Computed values

Compound	Case	Functional	Effective coordination number (ECN) of Hf	Average length of bonds to Hf [Å]	Effective coordination number (ECN) of O	Average length of bonds to O [Å]
Pca2₁ HfO2	(001) film, biaxial in-plane strain of +2%	r2SCAN+rVV10	6.7	2.144	3.4	2.144